DFT results

LDA gives Ta2Re2S7Te in P3m1 a theoretical band gap of 0.00 eV. HSE12s gives Co₅Al₆ in Immm, #71 (ε_[100] = +1.6%, uniaxial) a density of states within about 0.4 eV of the Fermi level of 0.249 states/eV per atom, an energy relative to the unstrained cell of 3.201 meV/atom and a uniaxial stress, positive in tension of 5.368 GPa.